Within r2SCAN, Se substituting for P (site 3 of 4) in InAl3P2As2 (R3m) (6.25% Se) is found to have a unit-cell edge length a of 4.024 Å, a c-axis lattice parameter of 78.79 Å, a mean dopant–neighbour distance over the 4 closest atoms of 2.624 Å and a volumetric strain based on volume per atom of 0.232 %.